{"compound": "SnSi3C2Ge2", "space_group": "Pmm2", "method": "PBEsol", "density of states N(E) averaged over approximately EF ± 0.2 eV [states/eV per atom]": 0.299}
{"compound": "BeZnSi2P4", "space_group": "I-4", "method": "PET-MAD-S 1.6 (machine-learned potential)", "lowest optical-branch frequency at the BZ center (negative for an imaginary mode) [cm^-1]": 140.8, "direction-averaged lattice contribution to the thermal conductivity at 300 K [W m⁻¹ K⁻¹]": 41.09, "κph(300 K) perpendicular to the c axis [W m⁻¹ K⁻¹]": 42.95, "lattice thermal conductivity parallel to c (300 K) [W m⁻¹ K⁻¹]": 37.37, "mean κ_lat of the monoisotopic crystal at T = 300 K [W m⁻¹ K⁻¹]": 43.93}